CaInVF6 [P312], neutral F interstitial, 27-atom cell by DFT-r2SCAN -> net spin magnetization integrated over the cell 5 Bohr magnetons, max. atomic spin moment m<sub>s</sub> 1.389 Bohr magnetons
IrCoGe<sub>2</sub> [No. 225], gallium substituting for germanium (GaGe), 1 in 16 by DFT-PBEsol -> net spin magnetization integrated over the cell 11.85 Bohr magnetons, max. atomic spin moment m<sub>s</sub> 1.159 Bohr magnetons
zirconium vanadate [No. 205], titanium substituting for vanadium (Ti<sub>V</sub>), 1 in 8 by DFT-r2SCAN -> net spin magnetization integrated over the cell 0.998 Bohr magnetons, max. atomic spin moment m<sub>s</sub> 0.246 Bohr magnetons
K5AuCl4 [C2/m], Ba substituting for K (next to 6 Cl), 1 in 25 by DFT-r2SCAN (remark: doubtful) -> net spin magnetization integrated over the cell 0.498 Bohr magnetons, max. atomic spin moment m<sub>s</sub> 0.018 Bohr magnetons
Al<sub>5</sub>NP<sub>4</sub> [No. 82], neutral vacancy on the phosphorus sublattice (VP), 30-atom cell by GAM -> net spin magnetization integrated over the cell 1 Bohr magnetons, max. atomic spin moment m<sub>s</sub> 0.064 Bohr magnetons
In<sub>2</sub>Ga<sub>5</sub>PAs<sub>6</sub> [No. 160], neutral vacancy on the indium sublattice (VIn) (site 2 of 2), 42-atom cell by r²SCAN+D3(BJ)-ATM (remark: doubtful: the moment doesn't fit the electron count, so bands are partly filled on this k-mesh) -> net spin magnetization integrated over the cell 0.775 Bohr magnetons, max. atomic spin moment m<sub>s</sub> 0.224 Bohr magnetons
caesium trifluoromethoxide [No. 14], neutral vacancy on the fluorine sublattice (VF) (2-fold site), 24-atom cell by DFT-r2SCAN -> net spin magnetization integrated over the cell 1 Bohr magnetons, max. atomic spin moment m<sub>s</sub> 0.222 Bohr magnetons
GaAlBN3 [P21], Zn substituting for B, 1 in 6 by r²SCAN+D3(BJ) -> net spin magnetization integrated over the cell 0.957 Bohr magnetons, max. atomic spin moment m<sub>s</sub> 0.154 Bohr magnetons
Zr<sub>3</sub>GeO<sub>8</sub> [No. 121], silver substituting for germanium (AgGe), 1 in 4 by DFT-r2SCAN -> net spin magnetization integrated over the cell 1 Bohr magnetons, max. atomic spin moment m<sub>s</sub> 0.489 Bohr magnetons
minium (lead tetroxide), cadmium substituting for lead (CdPb) (6-fold site), 1 in 12 by r²SCAN+rVV10 (remark: doubtful: the moment doesn't fit the electron count, so bands are partly filled on this k-mesh) -> net spin magnetization integrated over the cell 1.664 Bohr magnetons, max. atomic spin moment m<sub>s</sub> 0.140 Bohr magnetons
barite (barium sulfate), neutral vacancy on the sulfur sublattice (VS), 48-atom cell by optB88-vdW -> net spin magnetization integrated over the cell 6 Bohr magnetons, max. atomic spin moment m<sub>s</sub> 1.538 Bohr magnetons
RbNa<sub>4</sub>I<sub>5</sub> [No. 12], neutral vacancy on the iodine sublattice (VI) (next to 4 Na and 2 Rb), 30-atom cell by DFT-PBEsol (remark: doubtful: the moment doesn't fit the electron count, so bands are partly filled on this k-mesh) -> net spin magnetization integrated over the cell 0.751 Bohr magnetons, max. atomic spin moment m<sub>s</sub> 0.029 Bohr magnetons
La3SeO3 [R-3], neutral La interstitial, 28-atom cell by DFT-r2SCAN (remark: doubtful: the moment doesn't fit the electron count, so bands are partly filled on this k-mesh) -> net spin magnetization integrated over the cell 0.875 Bohr magnetons, max. atomic spin moment m<sub>s</sub> 0.128 Bohr magnetons
scandium oxyfluoride [No. 92], chlorine substituting for oxygen (ClO), 25% Cl by DFT (LDA) (remark: doubtful: the moment doesn't fit the electron count, so bands are partly filled on this k-mesh) -> net spin magnetization integrated over the cell 0.811 Bohr magnetons, max. atomic spin moment m<sub>s</sub> 0.215 Bohr magnetons
sodium ferrite [No. 7], tin substituting for iron (SnFe), 1 in 8 by r²SCAN+rVV10 -> net spin magnetization integrated over the cell 4 Bohr magnetons, max. atomic spin moment m<sub>s</sub> 3.692 Bohr magnetons
Ba<sub>3</sub>SrTa<sub>2</sub>O<sub>9</sub> [No. 164], cesium substituting for barium (CsBa) (12-fold site), 11.1% Cs by r²SCANh -> net spin magnetization integrated over the cell 1 Bohr magnetons, max. atomic spin moment m<sub>s</sub> 0.130 Bohr magnetons
ScIn<sub>2</sub>N<sub>3</sub> [No. 71], neutral vacancy on the indium sublattice (VIn), 30-atom cell by vdW-DF-C09 (remark: doubtful: the moment doesn't fit the electron count, so bands are partly filled on this k-mesh) -> net spin magnetization integrated over the cell 1.605 Bohr magnetons, max. atomic spin moment m<sub>s</sub> 0.226 Bohr magnetons
Mg<sub>3</sub>Zn<sub>4</sub>S<sub>5</sub>Se<sub>2</sub> [No. 160], antimony substituting for selenium (SbSe) (next to 4 Mg), 1 in 6 by PBEsol+D3 (remark: doubtful: the moment doesn't fit the electron count, so bands are partly filled on this k-mesh) -> net spin magnetization integrated over the cell 0.784 Bohr magnetons, max. atomic spin moment m<sub>s</sub> 0.417 Bohr magnetons
SrH<sub>4</sub>O<sub>2</sub>I<sub>2</sub> [No. 12], tellurium substituting for iodine (TeI), 1 in 6 by DFT-PBEsol -> net spin magnetization integrated over the cell 1 Bohr magnetons, max. atomic spin moment m<sub>s</sub> 0.441 Bohr magnetons
chalcopyrite copper gallium telluride, vanadium substituting for gallium, 1 in 10 by DFT-PBEsol -> net spin magnetization integrated over the cell 2 Bohr magnetons, max. atomic spin moment m<sub>s</sub> 1.968 Bohr magnetons
Ba<sub>3</sub>SeO<sub>6</sub> [No. 148], neutral vacancy on the barium sublattice (VBa) (9-fold site), 30-atom cell by AM05 -> net spin magnetization integrated over the cell 2 Bohr magnetons, max. atomic spin moment m<sub>s</sub> 0.243 Bohr magnetons
VW<sub>2</sub>TaS<sub>8</sub> [No. 156], neutral vacancy on the tungsten sublattice (v<sub>W</sub>) (site 2 of 2), 36-atom cell by rVV10 (remark: doubtful) -> net spin magnetization integrated over the cell 3.193 Bohr magnetons
Li2PtH6 [Fm-3m], In substituting for Pt, 1 in 8 by r²SCAN+D3(BJ) -> net spin magnetization integrated over the cell 1 Bohr magnetons, max. atomic spin moment m<sub>s</sub> 0.120 Bohr magnetons
Ti<sub>4</sub>Rh<sub>3</sub>Co [No. 123], hafnium substituting for titanium (HfTi) (13-fold site), 1 in 16 by DFT-PBEsol (remark: doubtful) -> net spin magnetization integrated over the cell 2.944 Bohr magnetons
strontium dithionate, chlorine substituting for sulfur (ClS) in a sheet, 7.14% Cl by WC -> net spin magnetization integrated over the cell 1 Bohr magnetons, max. atomic spin moment m<sub>s</sub> 0.221 Bohr magnetons
Cs<sub>2</sub>CaCd<sub>2</sub>O<sub>4</sub> [No. 12], nitrogen substituting for oxygen (NO) (6-fold site), 1 in 12 by DFT-r2SCAN -> net spin magnetization integrated over the cell 1 Bohr magnetons, max. atomic spin moment m<sub>s</sub> 0.765 Bohr magnetons
chalcopyrite copper aluminum sulfide [No. 122], selenium substituting for aluminum (SeAl), 1 in 8 by DFT-r2SCAN (remark: doubtful) -> net spin magnetization integrated over the cell 0.996 Bohr magnetons
Co<sub>8</sub>Pd [No. 139], ruthenium substituting for cobalt (RuCo) (next to 10 Co and 2 Pd), 1 in 24 by DFT (LDA) (remark: doubtful) -> net spin magnetization integrated over the cell 36.57 Bohr magnetons
AgCuF<sub>6</sub> [No. 149], neutral oxygen interstitial (O<sub>i</sub>), 24-atom cell by r²SCAN+D4 -> net spin magnetization integrated over the cell 0.000 Bohr magnetons, max. atomic spin moment m<sub>s</sub> 1.053 Bohr magnetons
monoclinic indium germanate, bismuth substituting for germanium (BiGe), 1 in 6 by AM05 -> net spin magnetization integrated over the cell 0.925 Bohr magnetons, max. atomic spin moment m<sub>s</sub> 0.195 Bohr magnetons
chalcopyrite cadmium germanium arsenide, niobium substituting for cadmium (NbCd), 1 in 10 by TASK -> net spin magnetization integrated over the cell 1.074 Bohr magnetons, max. atomic spin moment m<sub>s</sub> 0.749 Bohr magnetons
Ag<sub>3</sub>VSe<sub>4</sub> [No. 215], neutral vanadium-on-silver antisite, 32-atom cell by DFT (LDA) -> net spin magnetization integrated over the cell 1.993 Bohr magnetons, max. atomic spin moment m<sub>s</sub> 1.104 Bohr magnetons